At the HSE06 level, HfTaNiSi2 (C2/m) shows a theoretical band gap of 0.00 eV.